- Ni2InSn2 (Pmmn, No. 59), (100) surface, 4.4 Å film: DFT (PBEsol) work function φ 4.4 eV